At the DFT (PBEsol) level, the point defect Sb_Ge (site 2 of 2) in GeSi2N4 (Pm) (1 out of 4) (remark: doubtful) shows a ΔE_sub of 4.62 eV.

At the PET-OMat-S (machine-learned potential) level, Mg substituting for Cd (12-fold site) in KCd13 (Fm-3c) (1 in 26) shows a ΔE_sub of -0.42 eV.

According to DFT (PBEsol), the point defect Sr_Ba in TiBaO3 (Pm) (1 out of 6) has a ΔE_sub of -0.23 eV.

At the DFT (PBE) level, In substituting for Ge in GeSnO4 (Cmmm) (1 in 4) (remark: doubtful: it includes the strain energy of another functional's geometry) shows a ΔE_sub of 1.78 eV.

At the DFT (PBE) level, the point defect Ge_Al (next to 8 Al, 1 Ti and 3 W) in Al6WTi (C2/m) (1 out of 18) shows a ΔE_sub of 0.79 eV.

At the PBE+D3(BJ) level, Te substituting for Se (site 1 of 3) in Al2Se3 (Cc) (1 in 18) (remark: doubtful: it includes the strain energy of another functional's geometry) shows a ΔE_sub of 0.75 eV.

At the DFT (PBE) level, the point defect Ni_Mo in Mo (1 out of 32) (remark: doubtful) shows a ΔE_sub of 0.75 eV.

At the DFT-LDA level, Si substituting for P in BP (R3m) (1 in 25) (remark: doubtful: it includes the strain energy of another functional's geometry) shows a ΔE_sub of 1.46 eV.

According to DFT-LDA, the point defect Si_As (site 7 of 7) in SbAs7 (Pm) (1 out of 28) (remark: doubtful: it includes the strain energy of another functional's geometry) has a ΔE_sub of 0.22 eV.

According to PET-OMAD-S (machine-learned potential), the point defect Zn_Al in AlCdZr4C2 (P-6m2) (-0.75% (0001) epitaxial strain, dopant fraction 1/4) has a ΔE_sub of 0.57 eV.

At the PBE+D3(BJ) level, the point defect I_Se in BiSb3SeTe5 (Cm) (1 out of 4) shows a ΔE_sub of 0.52 eV.

At the DFT (PBEsol) level, the point defect C_N (next to 1 Al and 3 Ga) in ordered Ga0.5Al0.5N (Pmn21) (1 out of 16) shows a ΔE_sub of 4.27 eV.

At the BLYP+D3 level, the point defect Br_Te (site 2 of 3) in ordered BiSbSe1.5Te1.5 (R3m) (1 out of 12) (remark: doubtful: it includes the strain energy of another functional's geometry) shows a ΔE_sub of -0.43 eV.

According to r2SCAN meta-GGA, B substituting for Si (site 2 of 5) in CSi5 (P3m1) (1 in 20) (remark: doubtful: it includes the strain energy of another functional's geometry) has a ΔE_sub of -0.58 eV.

According to DFT (PBE), the point defect Bi_La in orthorhombic ScLaO3 (1 out of 8) (remark: doubtful: it includes the strain energy of another functional's geometry) has a ΔE_sub of 6.17 eV.

According to DFT (PBEsol), the point defect In_Sn (12-fold site) in Remeika phase Sn13Co4La3 (1 out of 26) has a ΔE_sub of 0.08 eV.